Calculated properties

Task: estimate the scalar-relativistic CCSD(T) result for the Ge + Ta system (two neutral atoms in free space) (lowest electronic state found, head-on collision, vs. center-of-mass energy) (remark: not checked against measurements; lacks spin-orbit coupling, which matters here).
Answer: distance of closest approach at 1 eV 1.846 Å, distance of closest approach at 3 eV 1.769 Å, distance of closest approach at 10 eV 1.610 Å, distance of closest approach at 30 eV 1.391 Å and distance of closest approach at 100 eV 1.123 Å

Q: What does scalar-relativistic PBE0 give for the H + Cd system (two neutral atoms in free space) (lowest electronic state found, head-on collision, vs. center-of-mass energy) (remark: not checked against measurements)?
A: The distance of closest approach at 1 eV is 1.298 Å, the distance of closest approach at 3 eV is 1.168 Å, the distance of closest approach at 10 eV is 0.959 Å, the distance of closest approach at 30 eV is 0.737 Å, the distance of closest approach at 100 eV is 0.517 Å and the distance of closest approach at 300 eV is 0.3502 Å.

Task: estimate the scalar-relativistic PBE0 result for an isolated pair of neutral Ne and Rb atoms (lowest electronic state found, head-on collision, by centre-of-mass energy) (remark: not checked against measurements).
Answer: distance of closest approach at 1000 eV 0.4566 Å and distance of closest approach at 3000 eV 0.2984 Å

Q: What does scalar-relativistic ωB97M-V give for the S + Cl system (two neutral atoms in free space) (lowest electronic state found, head-on collision, vs. center-of-mass energy) (remark: not checked against measurements)?
A: The distance of closest approach at 1 eV is 1.552 Å, the distance of closest approach at 3 eV is 1.490 Å, the distance of closest approach at 10 eV is 1.359 Å, the distance of closest approach at 30 eV is 1.180 Å, the distance of closest approach at 100 eV is 0.937 Å and the distance of closest approach at 300 eV is 0.667 Å.

Q: What does scalar-relativistic LDA give for an isolated pair of neutral Cd and Bi atoms (lowest electronic state found, head-on collision, by centre-of-mass energy) (remark: not checked against measurements; lacks spin-orbit coupling, which matters here)?
A: The distance of closest approach at 1 eV is 2.201 Å, the distance of closest approach at 3 eV is 2.041 Å, the distance of closest approach at 10 eV is 1.805 Å, the distance of closest approach at 30 eV is 1.559 Å and the distance of closest approach at 100 eV is 1.282 Å.

Task: estimate the scalar-relativistic Hartree-Fock result for the Nb + Lu system (two neutral atoms in free space) (lowest electronic state found, head-on collision, vs. center-of-mass energy) (remark: not checked against measurements).
Answer: distance of closest approach at 3 eV 2.020 Å, distance of closest approach at 10 eV 1.725 Å, distance of closest approach at 30 eV 1.455 Å, distance of closest approach at 100 eV 1.170 Å, distance of closest approach at 300 eV 0.934 Å and distance of closest approach at 1000 eV 0.696 Å

Q: What does scalar-relativistic PBE0 give for the Ar + Ni system (two neutral atoms in free space) (lowest electronic state found, head-on collision, vs. center-of-mass energy) (remark: not checked against measurements)?
A: The distance of closest approach at 1 eV is 1.950 Å, the distance of closest approach at 3 eV is 1.666 Å, the distance of closest approach at 10 eV is 1.404 Å, the distance of closest approach at 30 eV is 1.167 Å, the distance of closest approach at 100 eV is 0.900 Å and the distance of closest approach at 300 eV is 0.693 Å.

Task: estimate the scalar-relativistic Hartree-Fock result for the Cr + W system (two neutral atoms in free space) (lowest electronic state found, head-on collision, vs. center-of-mass energy) (remark: not checked against measurements; lacks spin-orbit coupling, which matters here).
Answer: distance of closest approach at 3 eV 1.948 Å, distance of closest approach at 10 eV 1.583 Å, distance of closest approach at 30 eV 1.306 Å and distance of closest approach at 100 eV 1.051 Å